First-principles data

| compound | symmetry | system | method | remark | static dielectric constant | lab value |
|---|---|---|---|---|---|---|
| SnSi2Ge2O9 | C2 | - | DFT (PBEsol) | - | 18.2 | - |
| wolframite-type VInO4 | P2/c | +0.75% equibiaxial strain in (100) | DFT (r2SCAN) | - | 29.7 | - |
| ilmenite-type ZnGeO3 | - | -1.5% equibiaxial strain in (11-20) | DFT (r2SCAN) | - | 13.3 | - |
| AuKSe2 | P4/mbm | - | DFT (PBEsol) | doubtful | 11.3 | - |
| Pt2HfO6 | P-31m | - | DFT (PBEsol) | - | 17.1 | - |
| K2Ca2SbBi | P4mm | - | DFT (PBEsol) | - | 13.8 | - |
| AsPO4 | Cmcm | - | DFT (PBEsol) | - | 47.1 | - |
| CuBOSe | Cc | - | DFT (PBEsol) | doubtful | 16.2 | - |
| VCa2AsO7 | Cm | +1% axial strain in the [100] direction | r2SCAN+D3(BJ) | - | 8.3 | - |
| SrMg5P4 | P-3m1 | - | DFT (r2SCAN) | - | 17.0 | - |
| K3F2Br | Immm | - | DFT (r2SCAN) | - | 5.2 | - |
| Mg2CaAsP | P-3m1 | (2,2) superlattice | DFT (PBEsol) | - | 15.3 | - |
| Pb3CaBa2S6 | C2/m | - | DFT (r2SCAN) | - | 36.5 | - |
| BiAlCd2O6 | R3 | keeping the Mg2AlBiO6 lattice | DFT (PBEsol) | doubtful | 17.9 | - |
| CaZrGe2O7 | C2 | - | DFT (PBEsol) | - | 16.6 | - |
| SiO2 | I-42d | - | GAM | - | 4.0 | SiO2 (amorphous, fused silica): static permittivity 4 (DC) |